Calculated properties

amorphous In-Ga-Zn oxide (In:Ga:Zn = 3:2:1), O atom (bonded to 1 In and 2 Ga; to 1 In and 3 Ga without the defect; 3.15 Å from the defect) at interstitial H (charge +1; as a hydroxyl; nearest metals Zn at 2.4 Å, In at 2.6 Å, Zn at 2.8 Å, Ga at 3.2 Å and Ga at 3.4 Å) / r2SCAN (remark: such values missed their lab check; a learned potential made the glass) / ¹⁷O quadrupolar coupling constant C_Q: 4.02 MHz / quadrupole asymmetry parameter η: 0.45
oxidative addition RhCl(PF3)(g) + H2S(g) → RhH(SH)Cl(PF3)(g) / CCSD(T)//ωB97X-D3(BJ) (remark: the same calculation in ωB97M-V missed its lab check on transition metals' reaction enthalpies) / ΔH_rxn at 298 K: -130.6 kJ mol⁻¹
a-InGaO (In:Ga = 3:1), O atom (bonded to 3 In and 1 Ga; 2.84 Å from the defect) at an O vacancy (charge +2; the missing O was bonded to 3 In; nearest metals In at 2.5 Å, In at 2.6 Å, In at 2.9 Å, Ga at 3.1 Å and In at 3.2 Å) / HSE06 on r2SCAN geometries (remark: such values missed their lab check; a learned potential made the glass; includes a lasting rearrangement of the glass) / ¹⁷O quadrupolar coupling constant C_Q: -2.16 MHz
C interstitial near the interface of SiO2 on both c-plane faces of 4H-SiC (model no. 3), 3.6 Å into the 4H-SiC from interface 2, the C face, (000-1), of 4H-SiC against SiO2, bonded to 1 C + 3 Si at charge +2, bonded to 1 C + 3 Si at charge -2 / HSE06 (remark: one site in one model) / total spin moment in charge state +1: 1 Bohr magnetons / nearest-neighbour distance of the C atom (C–C), q = +1: 1.304 Å / Q(C) from IAO analysis, charge state +1: -0.69 e / largest Hirshfeld atomic magnetic moment, on C, in charge state +1: 0.45 Bohr magnetons
the reaction SiHF2* → SiF2* + H* on Ir(100) / harmonic transition-state theory on r2SCAN+rVV10//rev-vdW-DF2 (remark: the same calculation in rev-vdW-DF2 missed its lab check on barriers; the saddle is mainly another motion than the bond's breaking) / log₁₀ of the forward rate constant kf (s⁻¹) at 200 °C: 12.1 / log₁₀ of the forward rate constant kf (s⁻¹) at 300 °C: 12.1 / log₁₀ of the forward rate constant kf (s⁻¹) at 400 °C: 12.1 / log10 kb (s⁻¹ per site, unit coverages) at 300 °C: -0.4
aqueous [Al(C10H13N2O8)(H2O)], octahedral, singlet, ligand bound by 2 amine N and 3 carboxyl O, protonated at carboxyl O; ligand, in any protonation state: ethylenediaminetetraacetate / ωB97M-V/SMD//B3LYP-D4 with no outer waters / intrinsic atomic orbital partial charge on aluminum: 1.38 e / intrinsic atomic orbital charge on the ethylenediaminetetraacetate ligand: -1.53 e / IAO-derived charge of the aquo ligand: 0.14 e / charge of the most positive hydrogen atom in the intrinsic atomic orbital basis: 0.443 e
gaseous Te(SiH3), name: (silyl)tellurium / G0W0@ωB97X-D3(BJ)//ωB97X-D3(BJ) (remark: not checked against measurements) / ionization energy of occupied level 1, counted from the highest, degenerate levels grouped: 8.4 eV / ionization energy of occupied level 2, counted from the highest, degenerate levels grouped: 8.8 eV / ionization energy of occupied level 3, counted from the highest, degenerate levels grouped: 9.7 eV / ionization energy of occupied level 4, counted from the highest, degenerate levels grouped: 10.6 eV / ionization energy of occupied level 5, counted from the highest, degenerate levels grouped: 10.9 eV / ionization energy of occupied level 6, counted from the highest, degenerate levels grouped: 13.0 eV
the reaction SiHCl3* → SiCl3* + H* on Si-terminated MnP-type RhSi(011) (axes b < a < c) precovered with 10.1 F per nm², 1.58 nm² cell / rev-vdW-DF2 (remark: this method missed its lab check on clean surfaces' barriers; the surface itself rearranges; the layer rearranges into a lower form than its reference; the layer has a lower arrangement that the search missed; counts from the reactant's rearranged layer; the top may be too high, as its layer is in a higher form than the reactant's; may include a further rebuilding of the surface) / activation barrier relative to the adsorbed reactant: 0.68 eV